Calculated properties

Task: estimate the r2SCAN meta-GGA result for FeSeS (P2_1/c) (calculated at 600 K).
Answer: size of cubic forces relative to harmonic forces in per cent for classical thermal motion 15, percentage contribution of four-phonon processes to the scattering of heat-carrying phonons 6 and Wigner coherence term as a percentage of total κL 2

Q: What does r2SCAN meta-GGA give for TlPt2Se3 (P-3m1) (calculated at 300 K)?
A: The size of cubic forces relative to harmonic forces in per cent for classical thermal motion is 17, the percentage contribution of four-phonon processes to the scattering of heat-carrying phonons is 12 and the Wigner coherence term as a percentage of total κL is 5.